- CdGe₂Li₄S₄Te₃ in #5: r2SCAN+rVV10 D_calc 3.88 g/cm³, formation energy ΔE_cp relative to the most competing phases 32 meV atom⁻¹, cohesive energy of the solid 3.37 eV per atom
- Au₄NaY₂ in #139: r²SCAN D_calc 10.57 g/cm³, formation energy ΔE_cp relative to the most competing phases 60 meV atom⁻¹, cohesive energy of the solid 4.02 eV per atom, DOS at E_F 0.50 per eV per atom
- CaMg4Te5 in R-3m: r2SCAN+rVV10 D_calc 4.74 g/cm³, formation energy ΔE_cp relative to the most competing phases 39 meV atom⁻¹, cohesive energy of the solid 3.37 eV per atom
- MgPt2O4(OH)2 in P63/m: r²SCAN D_calc 4.79 g/cm³, formation energy ΔE_cp relative to the most competing phases 74 meV atom⁻¹, cohesive energy of the solid 4.31 eV per atom
- AlInSi₂Te₆ in #140: r2SCAN+rVV10 D_calc 4.66 g/cm³, formation energy ΔE_cp relative to the most competing phases 104 meV atom⁻¹, cohesive energy of the solid 3.29 eV per atom
- AgO₆UV in #14: r²SCAN D_calc 6.23 g/cm³, formation energy ΔE_cp relative to the most competing phases -1 meV atom⁻¹, cohesive energy of the solid 5.82 eV per atom
- Hf₄N₃Zn in #194: r²SCAN D_calc 12.61 g/cm³, formation energy ΔE_cp relative to the most competing phases 62 meV atom⁻¹, cohesive energy of the solid 6.63 eV per atom, DOS at E_F 0.32 per eV per atom
- Ca₈PoS₇ in #166: r²SCAN D_calc 3.21 g/cm³, formation energy ΔE_cp relative to the most competing phases 33 meV atom⁻¹, cohesive energy of the solid 4.79 eV per atom